Calculated properties

| formula | symmetry | system | method | result |
|---|---|---|---|---|
| Si | Fd-3m | ordered alloy with As on 1 of 16 Si sites, neutral Si15As cell of symmetry F-43m, in shear on (111) along [11-2], other stresses relaxed | r2SCAN | true stress in shear at 1.4% strain 0.56 GPa; true stress in shear at 3.5% strain 1.28 GPa; true stress in shear at 7% strain 2.30 GPa; true stress in shear at 10.5% strain 3.29 GPa; true stress in shear at 14% strain 4.48 GPa; true stress in shear at 17.5% strain 5.65 GPa |
| AlN | P6_3mc | ordered substitutional alloy with P occupying 1/8 of the N sites, wurtzite structure, neutral Al8N7P cell of symmetry P3m1, in shear on (10-10) along [-12-10], other stresses relaxed | PBEsol | true stress in shear at 17.5% strain 11.5 GPa; true stress in shear at 21% strain 11.2 GPa |